Calculated properties

According to TM, GaVHf (space group P4/nmm, No. 129) has a theoretical band gap of 0.00 eV.